Calculated properties

A Clᵢ center in monoclinic As₂Se₃ was studied in DD-RSH-CAM (remark: a lower state may be missing; this method missed its lab check), where its most positive stable charge state equals 1 e and its minimum stable charge q_min equals -1 e.
A S_O center in Pb₂ZrTiO₆ (R3m, #160) (at the 9b lattice site, whose 1 titanium and 1 zirconium neighbours lie at a mean distance of 2.05 Å) was studied in DD-RSH-CAM (remark: a further charge may be stable), where its most positive stable charge state equals 6 e and its minimum stable charge q_min equals 0.00 e.